1. reaction of surface-bound MoO(NH$_2$)Cl$_3$ with one hydrogen adatom that leaves MoO(NH$_2$)Cl$_2$ and HCl adsorbed on the Mo/N-terminated (001) face of beta-phase Mo$_2$N: rev-vdW-DF2 (remark: this method missed its lab check; close to its periodic image, so may depend on the cell's size; probably too high; only an estimate, as no saddle converged) activation energy relative to the separately adsorbed reactants 1.35 eV
2. Al (Fm-3m), Ru-Ru pair (Ru on Al's site), 108-site supercell, 4.83 Å apart, on lattice sites 4.88 Å apart, sharing 2 host neighbours: RPBE on rescaled r2SCAN geometries (remark: the same calculation in r2SCAN missed its lab check on indium's pairs in Cu and Ag; takes r2SCAN's k-mesh correction, which is too large for this functional; the interaction reaches far, so further shells and periodic images may matter; may not be converged with the k-mesh) binding energy (positive for attraction) 0.203 eV
3. CCHCHCCHCHCHCO(ads) → CHCHCHCCHCHC(ads) + CO(ads) on Rh(211): RPBE//rev-vdW-DF2 activation energy (E$_a$) relative to the adsorbed reactant state 0.25 eV
4. amorphous Al2O3 with 7.2 OH per nm², reaction [C8H17S]* + MoCl5 → Cl* + [C8H17S]MoCl4 at a full inhibitor layer of 1-octanethiol (bound by OctSH + OH* → C8H17S* + H2O; 4.5 per nm²), 1.11 nm² cell: rev-vdW-DF2//r2SCAN+rVV10 (remark: not checked against measurements; one patch of a glass that a learned potential made; the slab has a lower form) reaction energy with the products still adsorbed, referenced to the separated reactants -0.88 eV
5. wurtzite-type AlN with gadolinium substituted on 16.7% of the cation sites, (0001) thin film under +1% biaxial strain, one quasirandom Al$_{40}$Gd$_8$N$_{48}$ supercell: r²SCAN (remark: not checked against measurements) static dielectric constant perpendicular to c at fixed strain 9.58, static dielectric tensor component ε$_{33}$ at fixed strain 11.73
6. N on O's site in amorphous In2O3, at an O site originally bonded to In at 2.17 Å, In at 2.18 Å, In at 2.29 Å, In at 2.37 Å, Fermi level at the conduction band minimum, against ½N2 and ½O2: r²SCAN (remark: a learned potential made the glass; not checked against measurements, and a related check on crystals missed; one site in one model) ΔE$_f$ (charge +1) 4.40 eV
7. gas-phase reaction CoCp(CO)2 → Co(CO)2 + Cp: a collision-limit estimate on r2SCAN-D4//PBE0-D3(BJ) with Lindemann falloff (remark: not checked against measurements) log10 of the upper limit to the rate constant in s⁻¹ at 300 °C in 100 Pa of N$_2$ -13.8
8. ZnGaInO4 (P2/m), technetium-on-gallium substitution, Ga and Zn ordered in rows, charge +3, spin 1/2, about Cs symmetry, nucleus: In with 6 O at 2.11 to 2.37 Å, 3.7 Å from the atom with the most spin, mean of 2 alike: DD-PBE0 on HSE06 geometries (remark: the sign means little, as η is near 1) NQCC of ¹¹⁵In 188 MHz
9. In-Ga-Zn oxide (amorphous, 4:1:1 metal atomic ratio), O atom (bonded to 3 In and 1 Zn; 3.69 Å from the defect) at an O vacancy (charge 0; the missing O was bonded to 4 In; nearest metals In at 1.7 Å, In at 1.9 Å, In at 2.4 Å, In at 2.7 Å and In at 3.5 Å): r²SCAN (remark: such values missed their lab check; a learned potential made the glass) ¹⁷O quadrupolar coupling constant C_Q -3.68 MHz, EFG tensor asymmetry 0.34
10. C1 Si1 (P6$_3$mc, #186), one B atom replacing one C atom at the (5,3)-type triple Shockley SF on (0001), polytype 4H, Zhdanov numbers along the outward normal of the Si face, net charge -1: r2SCAN (VASP) boron Bader net charge at the nearest site to the fault plane -2.6 e, minimum B–Si separation for the site nearest the fault plane 1.907 angstrom, B off-site displacement (site nearest the fault plane) 0.00 angstrom, Bader charge on B in the bulk-like region far from the fault -2.6 e, minimum B–Si distance far from the fault plane 1.906 angstrom, off-site shift Δr(B) at a site remote from the fault 0.01 angstrom
11. dissociative attachment of a free electron to ZnH(SH) (gas phase, products Zn(SH)⁻ and H): ωB97M-V//ωB97X-D3(BJ) (remark: not checked against measurements) thermodynamic energy threshold E$_{thr}$ at 0 K 1.61 eV
12. wurtzite-type GaN with gadolinium substituted on 16.7% of the cation sites, (0001) thin film under +3% biaxial strain, one quasirandom Ga$_{40}$Gd$_8$N$_{48}$ supercell: r2SCAN+rVV10 (remark: this method missed its lab check) in-plane optical dielectric constant (perpendicular to c) 6.12, extraordinary component of the high-frequency dielectric tensor, E ∥ c 6.05